Crystal; System; Method; Remark; Conduction band minimum below the vacuum level [eV]
MgP2SnS6; sheet, -1.6% biaxial strain in its plane; HSE06@PBE; -; 3.4
CdSnSe2; atomically thin sheet, +1.5% uniaxial strain along the shortest lattice vector; PBE; doubtful; 4.2